In3Ga3AsPSb4 (space group Cm) by PBE+D3(BJ) (remark: doubtful: it includes the strain energy of another functional's geometry) => mixing energy relative to In3Ga3As2Sb4 and In3Ga3P2Sb4 in the Cm structure 2.582 meV/atom